First-principles data

formula	space group	theory	remark	ΔH_mix relative to SrAgCuSi2 (I-4m2) and CaAgCuSi2 (I-4m2) [meV/atom]
SrCaAg2Cu2Si4	#21	LDA	doubtful: it includes the strain energy of another functional's geometry	4.297